Simulation summary

monoclinic YLaK2O4 in P2/m by DFT-PBEsol (remark: doubtful) → average electron effective mass 0.75 m₀
tetragonal BeS in P4_2/mnm, ε_biax = +1.5% in the (001) plane by DFT-r2SCAN → strain along the (001) plane normal -0.741 %
tetragonal Sb2CrO2S3 in I4/mmm by HISS → D(E) averaged from about 0.2 eV below to about 0.2 eV above EF 0.200 states/eV per atom, spin polarisation near the Fermi level 36.71 %, largest atomic spin magnetic moment 3.033 Bohr magnetons
rhombohedral AlBiSb2S6 in R3m by r²SCAN+D3(BJ) (remark: without LO-TO splitting) → ω_max(Γ) 364 cm-1
rhombohedral In2LaRbCl6 in R3, ε_biax = +0.8% in the (10-10) plane by r²SCANh → computed lowest direct band-gap energy E_dir 4.628 eV
tetragonal SnSe2 in I-42d, ε_[110] = -4.5%, uniaxial by DFT-HSE06 → a 6.064 angstrom, c 10.65 angstrom, density 4.694 g/cm3, mean distance to the closest neighbouring atom 2.540 angstrom, shortest bond length from Se to its first coordination sphere 2.540 angstrom, first-shell Se bond distance (max.) 2.541 angstrom; vs expt.: unstrained SnSe2 (trigonal, P-3m1): density = 6.01 g/cm³
monoclinic GaScN2 in Cm, ε_[010] = -1%, uniaxial by DFT-r2SCAN (remark: without LO-TO splitting) → ω_max(Γ) 707 cm-1
monoclinic CdZnSe2 in Cm, at 1 GPa by DFT-r2SCAN → ε(0) 9.7
Hf2Ge in I4/mcm, +3% uniaxial strain along [100] by r²SCAN+SOC → strain energy 11.87 meV/atom, uniaxial stress σ (positive in tension) 6.536 GPa
monoclinic Zn3CdSe3Te in Cm, ε_[001] = -1.5%, uniaxial by DFT-HSE06 → cell volume per atom 25.8 Å3/atom
hexagonal Li6AsSb in P-6m2 by DFT-PBEsol → computed band-gap energy 0.36 eV
rhombohedral Ge4SnSe3Te2 in R3m by PET-OMAD-S (machine-learned potential) → isotropic shear modulus μ (Hill approximation) 23.16 GPa, Hill-averaged Young's modulus 58.69 GPa, C11 89.26 GPa, C12 25.59 GPa, C13 30.47 GPa, C33 44.88 GPa
Ba2SeSI2 in C2 by GW (G₀W₀@PBEsol) → computed band-gap energy 2.69 eV
monoclinic CoFeBa4O6 in C2/m by DFT-PBEsol → E_form -2.14 eV/atom
tetragonal NaCsCl2 in P4/nmm by DFT-r2SCAN → computed band-gap energy 5.58 eV
VW2N3 in Cm by DFT-r2SCAN → electron-phonon resistivity at 300 K 18.6 μΩ-cm
InCdF3 in Pm-3m, on the lattice of InZnF3 by GW (G₀W₀@r²SCAN) → computed band-gap energy 4.97 eV
monoclinic GaKGeSe2S2 in C2 by DFT-r2SCAN → S–neighbour distance averaged over the 2 closest atoms 2.267 angstrom, Se–neighbour distance averaged over the 2 closest atoms 2.398 angstrom
cubic Rh7Ti in Fm-3m by DFT (LDA) → E_form -0.35 eV/atom
trigonal AlIn5P4As2 in P3m1 by DD-RSH-CAM → computed lowest direct band-gap energy E_dir 1.255 eV
monoclinic Hf4CO in P2/m by WC → E_form -1.31 eV/atom
rhombohedral Al2In3P4Sb in R3m, using the In3Al2As4Sb cell parameters by PET-MAD-S 1.6 (machine-learned potential) (remark: without LO-TO splitting) → ω_max(Γ) 412 cm-1
monoclinic CoK2F2Br2 in C2/m, ε_biax = +2% in the (001) plane by DFT-r2SCAN → largest atomic spin magnetic moment 2.562 Bohr magnetons, half-trace of the in-plane stress tensor (compression negative) 0.920 GPa
rhombohedral SnSc2As in R-3m by HISS → computed band-gap energy 0.00 eV
trigonal RhKTe2 in P-3m1 by optB86b-vdW → cell volume per atom 28.0 Å3/atom
MgLaNO in P4/mmm by DFT-PBEsol → isotropic shear modulus μ (Hill approximation) 71.19 GPa, Hill-averaged Young's modulus 179.8 GPa, C11 187.0 GPa, C12 70.59 GPa, C13 88.48 GPa, C33 300.4 GPa
CrB-type ScSi by DFT-r2SCAN → D(E) averaged from about 0.2 eV below to about 0.2 eV above EF 0.485 states/eV per atom, average Fermi velocity 4.607 10⁵ m/s
trigonal NbTaSiC3 in P3m1 by DFT-PBEsol → cell volume per atom 12.7 Å3/atom
hexagonal AlRbPH in P6_3mc by PET-OMAD-S (machine-learned potential) → E_form -0.47 eV/atom
tetragonal B3N2As in I-4m2, ε_[110] = +1.5%, uniaxial by SCAN → strain energy 2.567 meV/atom, uniaxial stress σ (positive in tension) 7.028 GPa
trigonal Ge3Si5C8 in P3m1 by PET-MAD-S 1.6 (machine-learned potential) → E_form -0.07 eV/atom
tetragonal GaNiRuMn in I-4m2 by DFT-r2SCAN → a 4.164 angstrom, c 5.887 angstrom, density 9.255 g/cm3, mean distance to the closest neighbouring atom 2.549 angstrom, Ru–neighbour distance averaged over the 8 closest atoms 2.550 angstrom